crystal, symmetry, system, theory, density of states within about 0.4 eV of the Fermi energy [states/eV per atom]
Ge2La2Pd, "C2/m, #12", "nickel substitutional on palladium, on 1 of 6 sublattice sites", r2SCAN meta-GGA, 0.561